Calculated properties

[HISS] O vacancy with added N near the amorphous Al2O3/amorphous InGaZnO4 interface, 1.6 Å into the amorphous InGaZnO4 from interface 2 (remark: one site in one model; shallow levels aren't counted; includes a wider rearrangement of the stack): preferred charge state for a Fermi level at the valence band top of amorphous InGaZnO4 = 4 e, stable charge state with the Fermi level at the conduction band minimum of a-InGaZnO4 = -1 e
[hybrid DFT (HSE06)] O vacancy next to 2 N incorporated in place of 2 O near the interface of an amorphous SiO2 film on amorphous InGaZnO4 in model 2, 2.3 Å into the amorphous InGaZnO4 from interface 1 (remark: one site in one model; shallow levels aren't counted; a nearby site is lower; a lower state of another sort isn't counted; the defect moves or rebonds away from this site; includes a wider rearrangement of the stack; its depth differs with its charge): preferred charge state for a Fermi level at the valence band top of amorphous InGaZnO4 = 4 e, stable charge state with the Fermi level at the conduction band minimum of a-InGaZnO4 = 0.00 e
[DFT (r2SCAN)] Si_Hf near the a-HfO2/a-InGaZnO4 interface, 2.5 Å into the amorphous HfO2 from interface 2, at a site bonded to 6 O (remark: one site in one model; shallow levels aren't counted; includes a wider rearrangement of the stack): preferred charge state for a Fermi level at the valence band top of amorphous InGaZnO4 = 2 e, stable charge state with the Fermi level at the conduction band minimum of a-InGaZnO4 = 0.00 e